{"formula": "aqueous cleavage of the Si-Si bond of SiF-Si at a corner of a ten-atom cage cut from silicon and capped with H, as on a (111) face (a cluster model of silicon) by acid hydrolysis with H3O⁺", "case": "with 3 extra explicit water molecules and 1 M etchant, via an associative route", "xc": "ωB97M-V/C-PCM//B3LYP-D4", "remark": "this method missed its lab check; in ωB97M-V/SMD it lies below a neighboring minimum, so is no barrier from that side; probably too high, as the hydronium must stay beside the bond", "Gibbs energy of the third transition state relative to the separated reactants (2 H transfers, 25 °C) [kJ/mol]": 188.8}
{"formula": "the aqueous cleavage of the Si-O bond of SiF3-OGa(OH)2(H2O) (a cluster model of a silicate of Ga) by water (helped by H3PO4)", "case": "3 further explicit waters, etchant at 1 mol/L, associative path", "xc": "ωB97M-V/C-PCM//B3LYP-D4", "remark": "this method missed its lab check; the vibrations don't confirm a saddle; includes the metal's uptake of water; the metal may hold too few waters; forms with a further bridge, which can be much lower, were left out", "Gibbs energy of the third transition state relative to the separated reactants (Si-O breaks and H transfer, 25 °C) [kJ/mol]": 11.8}
{"formula": "aqueous Nb-O scission with HF2⁻ as the etching species (NbO(OH)2-ONbO(OH)2 cluster for Nb2O5)", "case": "with 3 extra explicit water molecules and 1 M etchant, route where the new group first attaches to the metal", "xc": "r2SCAN-D4/SMD//B3LYP-D4", "remark": "this method missed its lab check; no saddle was found, so a constrained structure stands in for it; includes the metal's uptake of water; the metal may hold too few waters; forms with a further bridge, which can be much lower, were left out", "Gibbs energy of the third transition state relative to the separated reactants (Nb-O breaks, 25 °C) [kJ/mol]": -56.5}
{"formula": "breaking of the Si-O bond in a cluster model of SiO2, SiF3-OSiH3, on reaction with HF in the aqueous phase", "case": "with 4 extra explicit water molecules and 1 M etchant, via an associative route", "xc": "ωB97M-V/C-PCM//B3LYP-D4", "remark": "this method missed its lab check; in ωB97M-V/SMD it lies below a neighboring minimum, so is no barrier from that side", "Gibbs energy of the third transition state relative to the separated reactants (H transfer, 25 °C) [kJ/mol]": 15.5}
{"formula": "the aqueous cleavage of the Ge-Ge bond of Ge(OGeH3)3-GeH3 (a cluster model of germanium under its native oxide) by F⁻", "case": "3 further explicit waters, etchant at 1 mol/L, associative path", "xc": "PBE0-D3(BJ)/SMD//B3LYP-D4", "remark": "this method missed its lab check; the vibrations don't confirm a saddle", "Gibbs energy of the third transition state relative to the separated reactants (Ge-O forms, 25 °C) [kJ/mol]": 138.5}
{"formula": "HF-mediated Sn–O bond scission in aqueous Sn(CH3)2(OH)-OSn(OH)2CH3 (a molecular model of a tin-oxo photoresist)", "case": "with 3 extra explicit water molecules and 1 M etchant, route where the new group first attaches to the metal", "xc": "ωB97M-V/C-PCM//B3LYP-D4", "remark": "this method missed its lab check; no saddle was found, so a constrained structure stands in for it; includes the metal's uptake of water; the metal may hold too few waters; forms with a further bridge, which can be much lower, were left out", "Gibbs energy of the third transition state relative to the separated reactants (Sn-O forms and Sn-O breaks, 25 °C) [kJ/mol]": -11.4}
{"formula": "aqueous cleavage of the Ge-O bond of Ge(GeH3)3-OH (a cluster model of germanium) by HF2⁻", "case": "with 3 extra explicit water molecules and 1 M etchant, via an associative route", "xc": "PBE0-D3(BJ)/SMD//B3LYP-D4", "remark": "this method missed its lab check; no saddle was found, so a constrained structure stands in for it", "Gibbs energy of the third transition state relative to the separated reactants (Ge-O breaks, 25 °C) [kJ/mol]": 34.4}